First-principles data

When defect chalcopyrite Ga2S4Zn (start: r²SCAN) is calculated with GW (G0W0@r²SCAN), the calculated electronic band gap is 3.98 eV.